## hydroxylated α-cristobalite SiO2(101) (single silanols, 4.9 OH/nm²), reaction O-H* + B(OMe)3 → O-B(OMe)2* + MeOH (first ligand exchange), 1.63 nm² cell
r2SCAN+rVV10 results
ΔZPE (adsorbed reactants → transition state): -0.13 eV
vibrational zero-point contribution to the saddle-point energy relative to the reactants at infinite separation: -0.14 eV
zero-point energy correction to the adsorption energy before reaction: -0.01 eV
ZPE(separated products) − ZPE(separated reactants): -0.05 eV

## 2×1-reconstructed Si(100) surface with each dimer atom capped by a single hydrogen atom, reaction Si-H* + SiH3Me → Si-SiH2Me* + H2 (ligand exchange on a hydrogen-ended surface), 1.18 nm² cell
r2SCAN+rVV10 results
ΔZPE (adsorbed reactants → transition state): -0.05 eV
vibrational zero-point contribution to the saddle-point energy relative to the reactants at infinite separation: -0.05 eV
zero-point energy correction to the adsorption energy before reaction: 0.01 eV
ZPE(separated products) − ZPE(separated reactants): -0.12 eV

## bare TiN(100) facet, reaction Ti(OiPr)4 → Ti(OiPr)3* + OiPr* (dissociative adsorption), 1.16 nm² cell
r2SCAN+rVV10 results
remark: a structure isn't fully relaxed; crowded by its periodic images
zero-point vibrational energy (ZPVE) correction to the barrier height, measured from the adsorbed state: -0.02 eV
change in the transition-state energy on including ZPE, versus separated reactants: -0.02 eV

## bare (110)-oriented GaAs substrate, etch step *GaCl2 + Cl2(g) → *GaCl2-Cl + Cl (on 1 As), where Cl is shared with Ga (Cl2 splitting its Cl-Cl bond; once the site has reacted with 2 Cl2), 1.35 nm² cell
r2SCAN+rVV10 results
remark: the molecule first splits at other atoms; the saddle covers only a later part of the step
zero-point correction to the activation barrier (from the start of the path): -0.01 eV
transition-state ZPVE relative to that of the separated reactants: 0.01 eV

## Ge(100) 2×1 with both atoms of every dimer bearing one H, etch step I(g) → I (on its neighbour Ge), with the surface's Ge-Ge (the named bond) parted, and Ge-H formed (the first reaction of I• near the Ge-Ge dimer bond of (*Ge)2(*GeH)GeI), 1.28 nm² cell
r2SCAN+rVV10 results
ΔZPE of activation from the adsorbed state: -0.01 eV

## bare (110)-oriented InAs substrate, etch step HF(g) → F (on 1 In) + H (on 1 As) (HF splitting its H-F bond, starting over In and As), 1.57 nm² cell
r2SCAN+rVV10 results
ZPE correction to Ea (adsorbed state → TS): -0.12 eV
transition-state ZPVE relative to that of the separated reactants: -0.08 eV
ZPE correction to the reactant adsorption energy: 0.04 eV
ZPE(product) − ZPE(separated reactants): -0.01 eV

## hydroxylated α-Al2O3(0001), with 15.3 bridging OH per nm², reaction O-H* + (O)2Si(OEt)2* → (O)3Si(OEt)* + EtOH (later ligand exchange; following O-H* + Si(OEt)4 → O-Si(OEt)3* + EtOH and then O-H* + O-Si(OEt)3* → (O)2Si(OEt)2* + EtOH; the grafted Si is bonded to two O of the surface), 1.37 nm² cell
r2SCAN+rVV10 results
zero-point vibrational energy correction to the activation barrier: -0.13 eV
zero-point vibrational energy correction to the reaction energy with the products separated: -0.08 eV

## non-crystalline InGaZnO4 bearing 6.9 surface OH groups per nm², reaction O-H* + O-TaCl4* → (O)2TaCl3* + HCl (later ligand exchange; following O-H* + TaCl5 → O-TaCl4* + HCl; the grafted Ta is bonded to one O and one OH of the surface), 1.16 nm² cell
r2SCAN+rVV10 results
remark: one patch of a glass that a learned potential made
zero-point vibrational energy correction to the activation barrier: -0.15 eV
zero-point vibrational energy correction to the reaction energy with the products separated: -0.15 eV

## otherwise clean Si(001)-2×1, with its top layer of Ge, reaction SiHCl2* → SiCl2* + H* (decomposition of an adsorbed fragment; the group's H moves to a surface Ge atom that is two bonds from its site) at the two atoms of one dimer (Ge-SiHCl2 and Ge-H), 2.36 nm² cell
r2SCAN+rVV10 results
remark: a bare dimer is flat rather than buckled in some state; its electronic state is in doubt; the reference surface relaxed to a lower form
ZPE correction to Ea: -0.10 eV

## otherwise H-saturated 4H-SiC(000-1), reaction GeH4(g) → GeH3* + H* (dissociative adsorption) at two neighbouring top atoms (bare C and bare C), 0.98 nm² cell
r2SCAN+rVV10 results
remark: its electronic state is in doubt; the saddle covers only part of the step
zero-point vibrational energy (ZPVE) correction to the barrier height, measured from the adsorbed state: -0.07 eV
change in the transition-state energy on including ZPE, versus separated reactants: -0.05 eV

## adsorbate-free β-Mo2N(001), etch step CF4(g) → CF3 (on 3 Mo) + F (on 1 Mo) (CF4 breaking its C-F bond), 1.44 nm² cell
r2SCAN+rVV10 results
remark: its electronic state is in doubt; r2SCAN+rVV10's magnetism here may be an artefact; the surface is metastable, as it has a lower form
ΔZPE of activation from the adsorbed state: -0.08 eV
difference in zero-point vibrational energy between the transition state and the separated reactants: -0.06 eV

## glassy AlOF, ligand transfer F* + HBr → Br* + HF, which hands Br to a top Al atom (originally bonded to 4 F and 2 O), 1.39 nm² cell
r2SCAN+rVV10 results
remark: one site of one small amorphous model; the starting site has a lower form
ΔZPE of activation from the adsorbed state: 0.01 eV
difference in zero-point vibrational energy between the transition state and the separated reactants: 0.07 eV
zero-point correction to the adsorption energy before reaction: 0.06 eV
ΔE_ZPE for the reaction, from isolated reactants to isolated products: 0.04 eV

## monoclinic HfO2(-111), bare, reaction H2 → H* + H* (dissociative adsorption), 1.31 nm² cell
r2SCAN+rVV10 results
ΔZPE (adsorbed reactants → transition state): -0.01 eV
vibrational zero-point contribution to the saddle-point energy relative to the reactants at infinite separation: 0.10 eV
zero-point energy correction to the adsorption energy before reaction: 0.10 eV
ΔZPE_rxn (separated reactants → product): 0.19 eV

## W(110), with half a layer of O in threefold hollows (2×1), reaction N2H4 → NHNH2* + H* (dissociative adsorption), 1.13 nm² cell
r2SCAN+rVV10 results
zero-point vibrational energy (ZPVE) correction to the barrier height, measured from the adsorbed state: -0.15 eV
change in the transition-state energy on including ZPE, versus separated reactants: -0.05 eV
zero-point energy correction to the adsorption energy before reaction: 0.11 eV
ZPE contribution to the overall reaction energy, from the separated reactants to the product: 0.04 eV

## NH2/NH-terminated a-Si3N4 (4.3 NH2 nm⁻², 4.3 NH nm⁻²), etch step (*N)Si(OH)3 + H2O(g) → *NH + Si(OH)4(g) (H2O breaking the last Si-N back bond, with a neighbouring group of the surface as the proton's relay; once the site has reacted with 2 H2O), at the Si that starts bonded to O at 1.62, O at 1.64, O at 1.64 and N at 1.75 Å, whose 1.75 Å bond breaks, 1.16 nm² cell
r2SCAN+rVV10 results
remark: one patch of a glass that a learned potential made; one site of one small amorphous model; the surface is metastable, as it has a lower form
ZPE correction to Ea (adsorbed state → TS): -0.13 eV
transition-state ZPVE relative to that of the separated reactants: -0.03 eV
ZPE correction to the reactant adsorption energy: 0.09 eV